interstitial H near the interface of Al2SiO5 on GaN(0001), 2.8 Å into the amorphous Al2SiO5 from interface 2, the N face, (000-1), of GaN against Al2SiO5, bonded to 1 O at charge +1, bonded to 1 Al at charge -1 by TASK (remark: one site in one model; its depth differs with its charge; the same calculation in HSE06 missed its lab check) → ε(+1/-1) − E<sub>VBM</sub>, GaN 2.36 eV
Ga vacancy near the interface of a SiO<sub>2</sub> layer on a GaN(1-100) substrate, d = 3.4 Å from interface 2 into GaN, NN: 4 N by TASK (remark: one site in one model; one charge is only metastable; the defect moves or rebonds away from this site; the same calculation in HSE06 missed its lab check) → ε(+2/0) − E<sub>VBM</sub>, GaN -0.08 eV
O vacancy close to the GaN(0001)/HfO<sub>2</sub> interface, depth 3.7 Å in a-HfO<sub>2</sub> from interface 1 with the Ga face (0001) of GaN, site with 3 Hf neighbours by HISS (remark: one site in one model; one charge is only metastable; the glass itself may hold the carrier; not converged with the cell's size; the same calculation in HSE06 missed its lab check) → ε(+1/0) − E<sub>VBM</sub>, GaN 4.70 eV
N-vacancy–2H complex near the interface of an Al<sub>2</sub>O<sub>3</sub> overlayer on GaN(0001), in the GaN, 0.9 Å away from interface 2 with Al<sub>2</sub>O<sub>3</sub>, nitrogen face (000-1) by r2SCAN meta-GGA (remark: one site in one model; the passivant doesn't stay bonded at the defect; includes a wider rearrangement of the stack; the defect moves or rebonds away from this site; an unsure charge correction; the same calculation in HSE06 missed its lab check) → ε(+5/+3) − E<sub>VBM</sub>, GaN 0.10 eV
N dangling bond (two Si back-bonds) carrying added F in the interface region of Si<sub>3</sub>N<sub>4</sub> on polar GaN, 2.7 Å inside the a-Si<sub>3</sub>N<sub>4</sub> layer, measured from interface 1 with the Ga-face (0001) of GaN by r2SCAN meta-GGA (remark: one site in one model; the glass itself may hold the carrier; a lower structure may be missing; the passivant doesn't stay bonded at the defect; the defect moves or rebonds away from this site; the same calculation in HSE06 missed its lab check) → ε(-1/-2) − E<sub>VBM</sub>, GaN 1.43 eV
Ga vacancy (V_Ga) near the heterojunction of pseudomorphic Al<sub>0.25</sub>Ga<sub>0.75</sub>N with GaN(0001), 6.1 Å deep in Al<sub>0.25</sub>Ga<sub>0.75</sub>N, from interface 2 (N-polar (000-1) GaN against Al<sub>0.25</sub>Ga<sub>0.75</sub>N), 4-fold N coordinated by HSE06 hybrid DFT (remark: one site in one model; the defect moves or rebonds away from this site; includes a wider rearrangement of the stack; not converged with the cell's size; this method missed its lab check) → ε(+3/0) − E<sub>VBM</sub>, GaN 0.71 eV, E<sub>C</sub> − E<sub>t</sub> (+3/0, GaN) 2.50 eV, ε(+3/0) − E<sub>VBM</sub>, Al<sub>0.25</sub>Ga<sub>0.75</sub>N 0.98 eV, E<sub>C</sub> − E<sub>t</sub> (+3/0, Al<sub>0.25</sub>Ga<sub>0.75</sub>N) 2.74 eV
an N vacancy near the interface of pseudomorphic Al0.5Ga0.5N on GaN(0001), 1.6 Å into the GaN from interface 1, the Ga face, (0001), of GaN against Al0.5Ga0.5N, at a site bonded to 4 Ga by TASK (remark: one site in one model; a metastable level in HSE06; the same calculation in HSE06 missed its lab check) → ε(+3/+2) − E<sub>VBM</sub>, GaN 0.01 eV